First-principles data

Task: estimate the band alignment in G0W0 (on r²SCAN's bands) result for the (0001) surface of Ga2O3 (P-3m1).
Answer: ionization energy (G0W0) 9.99 eV and E_vac − E_CBM (G0W0, most stable face) 6.88 eV
In experiments on Ga2O3 (C2/m), the electron affinity is 4 eV.